DFT results

| compound | symmetry | case | functional | remark | result |
|---|---|---|---|---|---|
| m-hafnium dioxide | - | C dopant on an O site (C_O), O site, CN = 4 (Hf), d_avg = 2.20 Å, M = 1 μB (q = +1), 0 μB (q = 0), metastable at q = +1 | HSE06 | one charge is never the lowest (negative U); such values missed their lab check | emission bandwidth at 0 K for electron capture by a center of charge +1 0.52 eV |
| β-Ga2O3 | C2/m | vacancy of O next to a vacancy of O, on the O site with 3 Ga neighbours at a mean 1.91 Å and the O site with 3 Ga neighbours at a mean 1.87 Å, net spin 1 μB at charge +3 and 0 μB at charge +2, in a metastable form at charge +3 | DD-r2SCAN | one charge is never the lowest (negative U); the pair isn't bound at some charges; such values missed their lab check | emission bandwidth at 0 K for electron capture by a center of charge +3 0.54 eV |
| 4H-carborundum | - | vacant C site (Va_C), at a cubic (k) C lattice site, total spin moment 0 μB in the +2 charge state and 1 μB in the +1 charge state | HSE06 | such values missed their lab check | spectral width of the emission at T = 0 K (h⁺ capture, initial q = +1) 0.43 eV |
| wurtzite gallium(III) nitride | P63mc, hexagonal | Ir interstitial (Ir_i), M_tot = 1 μ_B at q = +2, M_tot = 0 μ_B at q = +1 | r²SCAN | one charge is never the lowest (negative U); such values missed their lab check | emission bandwidth at 0 K for electron capture by a center of charge +2 0.41 eV |
| monoclinic InGaZnO4 (indium gallium zinc oxide) | P2/m, monoclinic | H–vacancy defect pair (H_i–Va_Ga), ordered cation arrangement, net magnetization 1 μB (q = -1), 0 μB (q = -2) | HISS | one charge is never the lowest (negative U); such values missed their lab check | emission bandwidth at 0 K for electron capture by a center of charge -1 0.50 eV; spectral width of the emission at T = 0 K (h⁺ capture, initial q = -2) 0.41 eV |
| diamond cubic elemental silicon | Fd-3m, cubic | substitutional Pd dopant (Pd_Si), M_tot = 0 μ_B at q = 0, M_tot = 1 μ_B at q = -1 | HISS | the spin is unsure; such values missed their lab check | emission bandwidth at 0 K for electron capture by a center of charge 0 0.12 eV |
| beta-Si3N4 | P63/m | interstitial C, net spin 1 μB at charge +3 and 0 μB at charge +2, in a metastable form at charge +2 | HSE06 | such values missed their lab check | emission bandwidth at 0 K for electron capture by a center of charge +3 0.75 eV |
| zinc-blende GaAs | F-43m | Ni on Ga's site, net spin 2 μB at charge -1 and 1 μB at charge -2 | r²SCAN | one charge would lose its carrier to a band; such values missed their lab check | spectral width of the emission at T = 0 K (h⁺ capture, initial q = -2) 0.11 eV |
| zinc-blende SiGe | F-43m | vacancy of Si next to interstitial F, an ordered alloy, net spin 0 μB at charge +1 and 1 μB at charge 0 | HSE06 | the same atoms are lower as another defect; such values missed their lab check | spectral width of the emission at T = 0 K (h⁺ capture, initial q = 0) 0.09 eV |